DFT results

1. adsorbate-free hexagonal La$_2$O$_3$(0001), O atom (bonded to H and C, and to La of the surface; donating an H bond to O) of intact adsorbed acetylacetone (enol), adsorption density 0.83 nm⁻²: r2SCAN ΔSCF on r2SCAN+rVV10 geometries (remark: its lab check passed, but had no case like this; the substrate's O line converged slowly; at best metastable, as a reacted form is lower) initial-state O 1s chemical shift referenced to the substrate signal 1.90 eV